At the DFT (r2SCAN) level, SrPt2Zn2 (I4/mmm) shows an ε″ (interband, 0.5 eV) of 55, an ε″ (interband, 0.75 eV) of 27, an ε″ (interband, 1 eV) of 22, an ε″ (interband, 1.25 eV) of 17, an ε″ (interband, 1.5 eV) of 12 and an ε″ (interband, 2 eV) of 15. At the DFT (r2SCAN) level, Ca4 O9 V2 (P-3c1) shows a volume per atom of 12.4 A^3/atom. At the r²SCAN+U level, F6 Ti1 Y1 (Immm) shows a hole mass parallel to the c-axis of 10 mₑ, a hole effective mass along [100] of 19 mₑ and a m<sub>h</sub>* (∥ b) of 20 mₑ. At the hybrid DFT (HSE06) level, Bi1 Cs1 Na2 (Pmmn) shows a computed direct gap E<sub>g</sub>^dir of 0.49 eV, a computed E<sub>g</sub> (with SOC) of 0.08 eV and a computed smallest direct gap including spin–orbit coupling (SOC) of 0.08 eV. According to DFT (r2SCAN), Au4 Ba2 Ge3 In1 (P-4m2) has a L* (CIELAB colour) of 76, a CIELAB a* of 1, a CIELAB yellow-blue coordinate b* of 2 and a CIELAB chroma C* of 2. At the r²SCAN+U level, Bi2 Cu1 O7 V1 (P-1) shows an average Bader volume of Bi of 17.5 Å³, an average Bader volume of Cu of 9.6 Å³, an average Bader volume of V of 7.6 Å³ and an average Bader volume of O of 14.0 Å³. At the DFT (r2SCAN) level, Nb1 Pt2 Zn1 (P4/mmm) shows a density of states at the Fermi level of 0.32 per eV per atom. According to DFT (r2SCAN), Ba4 Ge1 N4 (P-1) has a Ge-site V<sub>zz</sub> of -3.44 ×10²¹ V/m², an asymmetry parameter of the electric field gradient at Ge of 0.98, an absolute value of the nuclear quadrupole coupling constant of germanium of 16.3 MHz and a Ge NQR frequency ν<sub>NQR</sub> (highest line) of 2.50 MHz. At the r²SCAN+rVV10 level, Ge2AsTe4 (C2/m) shows a n(Ge 4s) per atom summed over filled states of 1.8, an occupied Ge 4s band centre relative to E<sub>F</sub> of -7.69 eV, a n(Ge 4p) per atom summed over filled states of 2.3, an occupied Ge 4p band centre relative to E<sub>F</sub> of -4.22 eV, a n(As 4s) per atom summed over filled states of 1.9 and an occupied As 4s band centre relative to E<sub>F</sub> of -10.88 eV. At the DFT (r2SCAN) level, As1 Cd1 Ge1 P1 Sn1 (P1) shows an ε′(633 nm) of 19 and an imaginary part of the dielectric constant at a wavelength of 633 nm of 15. According to DFT (r2SCAN), Gd2 Ge3 Zn6 (P-62m) has an average Bader volume of Gd of 18.5 Å³, an average Bader volume of Zn of 15.6 Å³ and an average Bader volume of Ge of 22.4 Å³. At the r²SCAN+U shifted to the HSE06 gap level, Ga1 Mg1 O4 V1 (P4<sub>1</sub>22) shows an ordinary index n<sub>o</sub> at 589 nm (E ⊥ c) of 1.98 and a refractive index at 589 nm for light polarized along c of 1.90.